With PBEsol on HSE06 geometries, we obtain for Li_{Ga} in gallium(III) nitride (charge +1, spin 3/2, about Cs symmetry, nucleus: Li with 4 N at 1.95 to 2.20 Å, part of the defect, 2.13 Å from the atom with the most spin) (remark: a lower, rearranged state exists; the ground state is unsure) an isotropic ⁷Li hyperfine coupling a of -5.32 MHz, an axial ⁷Li hyperfine coupling b (A∥ = a + 2b) of -0.33 MHz, a quadrupole coupling eQVzz/h of ⁷Li of 0.14 MHz and a net spin on the atom (in its Voronoi cell) of 0.058 electrons. With DFT-HSE06, we obtain for the (Li_{Zn}–N_{O}) defect complex in IGZO [P2/m] (Ga and Zn ordered in rows, charge +1, spin 1/2, on the O site with 2 Ga and 2 Zn at a mean 2.03 Å, about C1 symmetry, nucleus: Li with 4 O at 1.85 to 2.05 Å, part of the defect, 3.1 Å from the atom with the most spin) (remark: this charge is never the stable one) an isotropic ⁷Li hyperfine coupling a of -0.07 MHz, an axial ⁷Li hyperfine coupling b (A∥ = a + 2b) of 0.65 MHz, a quadrupole coupling eQVzz/h of ⁷Li of -0.11 MHz and a net spin on the atom (in its Voronoi cell) of 0.000 electrons.